## monoclinic hafnium oxide, P incorporated on the O sublattice (PO), on the O site with 3 Hf neighbours at a mean 2.08 Å, net spin 0 μB at charge +5 and 1 μB at charge +4, in a metastable form at charge +4
DD-r2SCAN results
remark: it has rearranged away from the named sites; one charge is never the lowest (negative U); such values missed their lab check
Eem^vert (e⁻ capture, initial q = +5): 1.69 eV
vertical photoionisation energy for electron release from charge state +4: 5.73 eV